| Crystal | Space group | System | Functional | Result |
|---|---|---|---|---|
| GeV2O6 | P42/mnm | double counting: following, bands: r2scan, kelvin: 600 | r2SCAN+DMFT at 600 K, paramagnetic | maximum persistent local magnetic moment along one axis in the paramagnetic state (DMFT) 0.98 Bohr magnetons; largest instantaneous local magnetic moment along one axis from DMFT 1.52 Bohr magnetons |
| LiMgN8Sc5V2 | P3m1 | double counting: fixed, bands: r2scan, kelvin: 600 | r2SCAN+DMFT at 600 K with a fixed double counting, paramagnetic | maximum persistent local magnetic moment along one axis in the paramagnetic state (DMFT) 0.64 Bohr magnetons; largest instantaneous local magnetic moment along one axis from DMFT 1.86 Bohr magnetons |
| MoN2Ni | P6_3/mmc | double counting: following, bands: r2scan, kelvin: 600 | r2SCAN+DMFT at 600 K, paramagnetic | maximum persistent local magnetic moment along one axis in the paramagnetic state (DMFT) 1.72 Bohr magnetons; largest instantaneous local magnetic moment along one axis from DMFT 1.81 Bohr magnetons |
| TiVO4 | Amm2 | double counting: following, bands: r2scan, kelvin: 600 | r2SCAN+DMFT at 600 K, paramagnetic | maximum persistent local magnetic moment along one axis in the paramagnetic state (DMFT) 0.98 Bohr magnetons; largest instantaneous local magnetic moment along one axis from DMFT 1.53 Bohr magnetons |
| CaO4Ti2 | I4_1/a | double counting: following, bands: r2scan, kelvin: 600 | r2SCAN+DMFT at 600 K, paramagnetic | maximum persistent local magnetic moment along one axis in the paramagnetic state (DMFT) 0.95 Bohr magnetons |
| O6ScTi3 | Ia-3 | double counting: following, bands: r2scan, kelvin: 600 | r2SCAN+DMFT at 600 K, paramagnetic | maximum persistent local magnetic moment along one axis in the paramagnetic state (DMFT) 0.93 Bohr magnetons; largest instantaneous local magnetic moment along one axis from DMFT 1.31 Bohr magnetons |
| NiO2Y | C2/m | double counting: following, bands: r2scan, kelvin: 600 | r2SCAN+DMFT at 600 K, paramagnetic | maximum persistent local magnetic moment along one axis in the paramagnetic state (DMFT) 1.02 Bohr magnetons |
| NiAl3O6 | P1 | double counting: following, bands: r2scan, kelvin: 600 | r2SCAN+DMFT at 600 K, paramagnetic | maximum persistent local magnetic moment along one axis in the paramagnetic state (DMFT) 0.96 Bohr magnetons; largest instantaneous local magnetic moment along one axis from DMFT 1.30 Bohr magnetons |
| Al2O8Si2V | P-3 | double counting: following, bands: r2scan, kelvin: 600 | r2SCAN+DMFT at 600 K, paramagnetic | maximum persistent local magnetic moment along one axis in the paramagnetic state (DMFT) 3.00 Bohr magnetons; largest instantaneous local magnetic moment along one axis from DMFT 3.02 Bohr magnetons |